Computed values

GGA-PBEsol predicts that In4AlP4Bi [Imm2] has a lowest zone-centre optic mode frequency (negative when imaginary) of 18.79 cm^-1. r²SCAN predicts that Mg4LaY [F-43m] (-4.5% (110) biaxial strain) has a theoretical bandgap energy of 0.00 eV.